## Hf2S3Te (#6)
r2SCAN results
remark: doubtful: it includes the strain energy of another functional's geometry
enthalpy of formation: -1.60 eV/atom

## BaIn2S2Se2 (#66)
LAK results
remark: doubtful: it includes the strain energy of another functional's geometry
enthalpy of formation: -1.33 eV/atom

## MoV2C2 (R-3m)
vdW-DF-cx results
enthalpy of formation: -0.34 eV/atom

## intermetallic RhCu2Al3 (#65)
r2SCAN results
enthalpy of formation: -0.56 eV/atom

## intermetallic VWRhPd (#47)
LDA results
enthalpy of formation: -0.19 eV/atom

## CdPb3Se4 (cadmium lead selenide) (#221)
r2SCAN results
enthalpy of formation: -0.63 eV/atom

## intermetallic Pd2PtSn4 (#12)
LDA results
remark: doubtful: it includes the strain energy of another functional's geometry
enthalpy of formation: -0.52 eV/atom

## Be6TeO5 (#157)
r2SCAN results
enthalpy of formation: -2.15 eV/atom

## Nb3TiCN3 (#99)
PET-OMAD-S (machine-learned potential) results
enthalpy of formation: -1.23 eV/atom

## intermetallic Zr2Hf3Ir (#166)
PBEsol results
enthalpy of formation: -0.35 eV/atom

## CsKAg2O4 (cesium potassium silver oxide) (#5)
TM results
enthalpy of formation: -0.69 eV/atom

## Sn3HgSeTe3 (#38)
SCAN results
enthalpy of formation: -0.20 eV/atom

## SnSi4Ge5 (#160)
r2SCAN+rVV10 results
remark: doubtful: it includes the strain energy of another functional's geometry
enthalpy of formation: 0.06 eV/atom

## Ag2HfI6 (R-3)
vdW-DF results
enthalpy of formation: -0.94 eV/atom

## Mg4IrCu (I422)
vdW-DF-cx results
enthalpy of formation: -0.23 eV/atom

## Cu3Al (I4/mmm)
WC results
enthalpy of formation: -0.22 eV/atom
experimental value: Cu3Al (phase not stated): formation enthalpy = -16.8 kcal/mol (298 K)

## intermetallic Ti2Mn2Ru (#166)
r2SCAN+rVV10 results
remark: doubtful
enthalpy of formation: -0.23 eV/atom

## YAlSe3 (P3m1)
rev-vdW-DF2 results
enthalpy of formation: -1.39 eV/atom

## SnSeS4 (#10)
optB88-vdW results
enthalpy of formation: -0.16 eV/atom

## Hf2GeTiO8 (#35)
r2SCAN+D3(BJ)-ATM results
enthalpy of formation: -3.14 eV/atom

## CuNiH3 (Pm-3m)
r2SCAN+rVV10 results
enthalpy of formation: 0.17 eV/atom

## Ba2InAl3 (Cm)
HSE06 results
enthalpy of formation: -0.37 eV/atom

## NbMoSi (niobium molybdenum silicide) (#189)
AM05 results
enthalpy of formation: -0.63 eV/atom

## Ta6CN5 (#162)
PBEsol results
enthalpy of formation: -1.16 eV/atom